Simulation summary

Task: estimate the DFT-PBEsol result for Pd substituting for Co in CoNiSi4 (Pmmn) (1 in 4).
Answer: electronic DOS in a window of about ±0.4 eV centered on the Fermi energy 0.182 states/eV per atom

Q: What does hybrid DFT (HSE06) give for calcium substituting for niobium (CaNb) in Nb<sub>3</sub>Te<sub>4</sub> (P6<sub>3</sub>/m, no. 176) (site fraction 1/12)?
A: The electronic DOS in a window of about ±0.4 eV centered on the Fermi energy is 0.261 states/eV per atom.

Q: What does DFT-PBEsol give for Pt<sub>4</sub>CoZn<sub>3</sub> (Fmmm, no. 69) (remark: doubtful: it relaxed to a cell whose proportions differ from the given one's by over 8%)?
A: The electronic DOS in a window of about ±0.4 eV centered on the Fermi energy is 0.604 states/eV per atom, the spin polarisation near the Fermi level is -47.99 % and the maximum atom-resolved spin moment is 1.788 μB.

Q: What does DFT-PBEsol give for Hf<sub>2</sub>Zr<sub>2</sub>Ni<sub>3</sub>As<sub>8</sub> (P-4m2, no. 115)?
A: The electronic DOS in a window of about ±0.4 eV centered on the Fermi energy is 0.423 states/eV per atom, the shear modulus (VRH average) is 66.52 GPa, the Young's modulus E in the Hill approximation is 172.3 GPa, the C11 is 216.9 GPa, the C12 is 102.2 GPa and the C13 is 107.6 GPa.

Task: estimate the DFT (LDA) result for full-Heusler MnCo<sub>2</sub>Si.
Answer: electronic DOS in a window of about ±0.4 eV centered on the Fermi energy 0.491 states/eV per atom, spin polarisation near the Fermi level 29.76 % and maximum atom-resolved spin moment 2.966 μB
In the lab, MnCo2Si (Fm-3m) shows an ordered moment of 3.57 μB (Heusler, for Mn).

Q: What does DFT-PBEsol give for PtAgCu<sub>3</sub> (I4mm, no. 107)?
A: The electronic DOS in a window of about ±0.4 eV centered on the Fermi energy is 0.376 states/eV per atom.

Q: What does hybrid DFT (HSE06) give for antimony substituting for germanium (SbGe) (8-fold site) in HfGe<sub>2</sub> (C2/c, no. 15) (site fraction 1/20)?
A: The electronic DOS in a window of about ±0.4 eV centered on the Fermi energy is 0.276 states/eV per atom.

Q: What does MVS give for HfHgGa<sub>2</sub> (C2/m, no. 12)?
A: The electronic DOS in a window of about ±0.4 eV centered on the Fermi energy is 0.298 states/eV per atom.

Task: estimate the r²SCAN+SOC result for Ge substituting for Si (next to 5 Si, 4 V and 1 W) in TaV2W2Si10 (I4/mmm) (5% Ge).
Answer: electronic DOS in a window of about ±0.4 eV centered on the Fermi energy 0.270 states/eV per atom

Task: estimate the r²SCAN+SOC result for a neutral copper-site vacancy (VCu) in Hf<sub>4</sub>RhCu (P4/mmm, no. 123) (cell size N<sub>atoms</sub> = 24).
Answer: electronic DOS in a window of about ±0.4 eV centered on the Fermi energy 0.733 states/eV per atom

Q: What does DFT (r2SCAN) give for titanium substituting for hafnium (TiHf) (site 1 of 2) in Hf<sub>2</sub>TaNb<sub>3</sub>N<sub>6</sub> (P3m1, no. 156) (site fraction 1/8)?
A: The electronic DOS in a window of about ±0.4 eV centered on the Fermi energy is 0.255 states/eV per atom.

Q: What does DFT-PBEsol give for Sr<sub>4</sub>Pt<sub>2</sub>Pd (R-3m, no. 166)?
A: The electronic DOS in a window of about ±0.4 eV centered on the Fermi energy is 0.315 states/eV per atom, the shear modulus (VRH average) is 20.62 GPa, the Young's modulus E in the Hill approximation is 53.89 GPa, the C11 is 72.95 GPa, the C12 is 33.49 GPa and the C13 is 34.49 GPa.

Q: What does DFT-PBEsol give for hafnium substituting for zirconium (HfZr) (site 1 of 2) in Zr<sub>3</sub>W<sub>3</sub>C<sub>5</sub> (Cm, no. 8) (11.1% Hf doping)?
A: The electronic DOS in a window of about ±0.4 eV centered on the Fermi energy is 0.361 states/eV per atom.

Task: estimate the hybrid DFT (HSE06) result for scandium substituting for platinum (ScPt) in Pt<sub>2</sub>Sn<sub>3</sub> (P6<sub>3</sub>/mmc, no. 194) (8.33% Sc doping).
Answer: electronic DOS in a window of about ±0.4 eV centered on the Fermi energy 0.296 states/eV per atom

Q: What does r²SCAN+SOC give for a neutral silicon-site vacancy (VSi) in Y<sub>6</sub>Si<sub>2</sub>SbTe<sub>3</sub> (P-1, no. 2) (cell size N<sub>atoms</sub> = 36)?
A: The electronic DOS in a window of about ±0.4 eV centered on the Fermi energy is 0.315 states/eV per atom.

Task: estimate the DFT (LDA) result for Pt<sub>3</sub>SSe<sub>2</sub>Te<sub>3</sub> (Cm, no. 8).
Answer: electronic DOS in a window of about ±0.4 eV centered on the Fermi energy 0.332 states/eV per atom

Task: estimate the vdW-DF2 result for T′-La2CuO4 (I4/mmm) (remark: doubtful: a missing or small moment may come from starting with too little spin, or none).
Answer: electronic DOS in a window of about ±0.4 eV centered on the Fermi energy 0.314 states/eV per atom

Task: estimate the r²SCAN+SOC result for Pt substituting for Mn in MnAl (Pm-3m) (25% Pt).
Answer: electronic DOS in a window of about ±0.4 eV centered on the Fermi energy 0.434 states/eV per atom, net magnetic moment of the simulation cell (spin only) 9.69 μB, maximum atom-resolved spin moment 3.371 μB and largest magnitude of the atomic orbital moment μ<sub>L</sub> 0.014 μB

Task: estimate the DFT (r2SCAN) result for oxygen substituting for nitrogen (ON) (site 2 of 2) in hexagonal Ta<sub>2</sub>N (P-31m, no. 162) (11.1% O doping).
Answer: electronic DOS in a window of about ±0.4 eV centered on the Fermi energy 0.389 states/eV per atom

Task: estimate the r²SCAN+D3(BJ) result for MgZr3C2 (P63/mmc).
Answer: electronic DOS in a window of about ±0.4 eV centered on the Fermi energy 0.515 states/eV per atom

Q: What does rev-vdW-DF2 give for Zn substituting for Ga in HfCuGaAl (Pmmm) (1 in 8)?
A: The electronic DOS in a window of about ±0.4 eV centered on the Fermi energy is 0.381 states/eV per atom.

Q: What does SCAN+rVV10 give for MgLaPtGe<sub>2</sub> (I-4m2, no. 119)?
A: The electronic DOS in a window of about ±0.4 eV centered on the Fermi energy is 0.246 states/eV per atom.

Task: estimate the hybrid DFT (HSE06) result for neutral antisite germanium on the cobalt sublattice (GeCo) (9-fold site) in Co<sub>2</sub>Ge (P4/nmm, no. 129) (cell size N<sub>atoms</sub> = 24).
Answer: electronic DOS in a window of about ±0.4 eV centered on the Fermi energy 0.227 states/eV per atom, spin polarisation near the Fermi level 16.11 %, net magnetic moment of the simulation cell (spin only) 22.71 μB and maximum atom-resolved spin moment 1.825 μB

Q: What does PBEsol+SOC give for iron substituting for platinum (FePt) (site 2 of 5) in CrPt<sub>12</sub>Pd<sub>3</sub> (P4/mmm, no. 123) (8.33% Fe doping)?
A: The electronic DOS in a window of about ±0.4 eV centered on the Fermi energy is 1.165 states/eV per atom, the net magnetic moment of the simulation cell (spin only) is 7.359 μB, the maximum atom-resolved spin moment is 3.210 μB and the largest magnitude of the atomic orbital moment μ<sub>L</sub> is 0.213 μB.

Q: What does DFT-PBEsol give for ordered Ge<sub>0.125</sub>Si<sub>0.875</sub> (R-3m, no. 166)?
A: The electronic DOS in a window of about ±0.4 eV centered on the Fermi energy is 0.462 states/eV per atom.

Q: What does optPBE-vdW give for nickel substituting for palladium (NiPd) (next to 6 In and 3 U) in UPdIn (P-62m, no. 189) (16.7% Ni doping)?
A: The electronic DOS in a window of about ±0.4 eV centered on the Fermi energy is 2.021 states/eV per atom, the spin polarisation near the Fermi level is 70.53 %, the net magnetic moment of the simulation cell (spin only) is 14.04 μB and the maximum atom-resolved spin moment is 2.207 μB.

Q: What does hybrid DFT (HSE06) give for MnFe<sub>3</sub>Pt<sub>4</sub>Ni<sub>8</sub> (Pmm2, no. 25)?
A: The electronic DOS in a window of about ±0.4 eV centered on the Fermi energy is 0.215 states/eV per atom, the spin polarisation near the Fermi level is -3.13 % and the maximum atom-resolved spin moment is 3.995 μB.

Task: estimate the rMS-RPBEl result for Hf<sub>5</sub>Si<sub>4</sub> (P-31m, no. 162).
Answer: electronic DOS in a window of about ±0.4 eV centered on the Fermi energy 0.439 states/eV per atom

Q: What does AM05 give for Mn6BGe2 (P31m)?
A: The electronic DOS in a window of about ±0.4 eV centered on the Fermi energy is 0.858 states/eV per atom, the spin polarisation near the Fermi level is 8.59 % and the maximum atom-resolved spin moment is 2.827 μB.

Q: What does hybrid DFT (HSE06) give for a neutral titanium-site vacancy (VTi) (next to 6 N) in Ti<sub>4</sub>NbCN<sub>4</sub> (I4/mmm, no. 139) (cell size N<sub>atoms</sub> = 50)?
A: The electronic DOS in a window of about ±0.4 eV centered on the Fermi energy is 0.282 states/eV per atom.

Task: estimate the DFT (LDA) result for Co<sub>3</sub>Ni<sub>8</sub> (C2/m, no. 12).
Answer: electronic DOS in a window of about ±0.4 eV centered on the Fermi energy 1.357 states/eV per atom, spin polarisation near the Fermi level -64.95 % and maximum atom-resolved spin moment 1.649 μB

Q: What does MS0 give for neutral carbon at an interstitial site (C<sub>i</sub>) in YCu<sub>3</sub>O<sub>4</sub> (Pm-3n, no. 223) (cell size N<sub>atoms</sub> = 32)?
A: The electronic DOS in a window of about ±0.4 eV centered on the Fermi energy is 0.362 states/eV per atom.